Calculations on AuPTe$_2$O$_8$ (space group #3) with PBEsol yield an average P-site bond length (4 nearest neighbors) of 1.563 Å.